a-InGaZnO$_{4}$ (cooling rate 270 K/ps), O atom (neighbours Zn at 1.99 Å (which has 4 O), Zn at 2.03 Å (4 O), Ga at 2.09 Å (5 O), In at 2.19 Å (6 O); 3.19 Å from the defect) at an O vacancy holding two H (charge 0; as two H on metals; the missing O was bonded to 1 In, 1 Ga and 2 Zn; nearest metals Ga at 1.9 Å, Zn at 2.1 Å, Zn at 3.1 Å, In at 3.3 Å and In at 3.4 Å) by LAK ΔSCF on r²SCAN geometries (remark: not checked against measurements; a learned potential made the glass; includes a lasting rearrangement of the glass) => core-level O 1s binding-energy shift (relative to its element's mean in the defect-free film) 0.23 eV
amorphous SiO2 with 2.1 OSiMe3 and 2.1 OH per nm², O atom (in C2H4O2; bonded to H and C; donating an H bond to O) of reacted acetic acid (turned into C3H7O2 (with CH3 from the slab, on Si)), adsorption density 0.69 nm⁻² by PBEsol ΔSCF on r²SCAN+rVV10 geometries (remark: not checked against measurements; one small patch, and a learned potential made the glass; the surface is metastable, as it has a lower form; other products may be lower) => core-level O 1s binding-energy shift (relative to O bonded to H and C in gaseous AcOH) -2.90 eV
SiO$_{2}$/Si(111) interface, O atom (bonded to 2 Si at 1.62 Å with an angle of 130°; 2.8 Å from the defect's centre; 2.4 Å into the amorphous SiO2 from the interface) at an O vacancy (charge 0; 3.8 Å into the amorphous SiO2 from the interface) in a stack by PBEsol ΔSCF on HSE06 geometries (remark: atoms' shifts narrowly missed their lab check; one small model of the interface) => core-level O 1s binding-energy shift (relative to the same atom without the defect) 0.08 eV, initial-state part of the O 1s shift (relative to the same atom without the defect) 0.13 eV, final-state (screening) part of the O 1s shift (relative to the same atom without the defect) -0.05 eV